Calculated properties

With r²SCAN+U with independent particles and r²SCAN+U's gap, we obtain for V4O7 [P-1] a polarization anisotropy of the absorption onset of 0.17 eV, an independent-particle electronic dielectric constant of 11.36 and an α(589 nm) of 13.77 per μm.
With r²SCAN+rVV10, we obtain for hexaindium heptasulfide(001) [P2₁/m, #11] a specific surface energy of 0.39 J/m².
With G0W0 from r²SCAN (with r²SCAN's spin-orbit coupling added), we obtain for beta-gallium oxide a calculated min. direct gap (G0W0, incl. SOC) of 4.94 eV and a lowest direct bandgap relative to the fundamental bandgap (one-shot GW with spin-orbit interaction) of 0.09 eV.
Calculations on N2 Ti1 V1 [R3̄m, #166] with PBEsol yield a ΔE_f of -1.55 eV/atom.
With strained cells' levels (r²SCAN, without spin-orbit coupling), we obtain for Cl2 Na1 O4 Sb3 [Amm2, #38] an electron deformation potential of 5.1 eV.
Calculations on Ag3 S4 Ta1 [P4̄3m, #215] with HSE06 yield a total magnetic moment per atom of 0.00 μB per atom.
Calculations on Hf3 N4 Sr1 [P6₃/mmc, #194] with r2SCAN yield a ρ of 11.02 g cm⁻³, a formation energy with respect to competing phases of 14 meV/atom, a cohesive energy (E_coh) of 6.76 eV/atom and a N(E_F) of 0.20 per eV per atom.
Calculations on TbFe4B [P6/mmm] with r2SCAN yield a volume per atom of 13.1 A^3/atom.
With r²SCAN+rVV10, we obtain for Cu2 Rh1 Zr1(110) [I4/mmm, #139] a work function Φ of 4.57 eV.
With HSE06+D3, we obtain for defect chalcopyrite cadmium indium telluride a ΔE_f of -0.42 eV/atom.
With r2SCAN, we obtain for a (202̄1)-oriented surface of moissanite-6H (silicon carbide) (remark: may be polar) a specific surface energy of 3.57 J/m². Experiment gives SiC (phase not stated) a mean surface energy of 2.8 J/m² (ceramic).
Calculations on Co1 Mg1 O12 P3 Ti1 [R3c, #161] with r²SCAN+U yield a G-modulus of 60 GPa and an E of 156 GPa.
With r2SCAN, we obtain for Al2 Er1 O6 Y1 [Pmc2₁, #26] a LTC in the direction of easiest heat flow at 300 K from the phonon Boltzmann equation at the r2SCAN level of 9.92 W/mK.
Calculations on Se7 Y4(001) [P4̄2m, #111] with r²SCAN+rVV10 yield a specific surface energy of 0.61 J/m².
Calculations on Mn2 Ni1 O24 P6 Ti3 [R3, #146] with Boltzmann equation in r²SCAN+U yield an off-diagonal share of the phonon thermal conductivity at 300 K in an r2SCAN+U BTE calculation of 30.88 % and an average phonon linewidth-to-frequency ratio at 300 K from the Boltzmann transport equation with r2SCAN+U of 3.09 %.
With HSE06, we obtain for CdTeO4 [Pbcn] a calculated band gap of 2.80 eV.